1. atomistic model 2 of SiO2 on the (001) surface of silicon, regular Si-Si bond with added Cl (charge -1; 1.1 Å into the Si from the interface; nearest its centre are Si at 0.6 Å, O at 1.0 Å and O at 1.7 Å) in a stack: PBEsol on HSE06 geometries (remark: atoms' shifts narrowly missed their lab check; one small model of the interface; the passivant doesn't stay bonded at the defect) initial-state Si 2p binding-energy shift caused by the defect (one atom 4.8 Å from the defect's centre) -0.40 eV, initial-state Si 2p binding-energy shift caused by the defect (one atom 5.0 Å from the defect's centre) -0.36 eV, initial-state O 1s binding-energy shift caused by the defect (one atom 5.3 Å from the defect's centre) -0.61 eV, initial-state Si 2p binding-energy shift caused by the defect (one atom 5.5 Å from the defect's centre) -0.43 eV, initial-state Si 2p binding-energy shift caused by the defect (one atom 5.6 Å from the defect's centre) -0.40 eV, initial-state O 1s binding-energy shift caused by the defect (one atom 5.9 Å from the defect's centre) -0.49 eV